Computed values

Q: What does HSE06 on r2SCAN geometries give for a Ga atom (bonded to 4 O at 1.84 to 1.87 Å) (the lower in coupling of 2 such) in a-InGaZnO4 model prepared by cooling at 270 K/ps (pristine structure from quench run 2) (remark: such values missed their lab check; a learned potential made the glass)?
A: The ⁷¹Ga NMR quadrupolar coupling parameter C_Q is -9.8 MHz.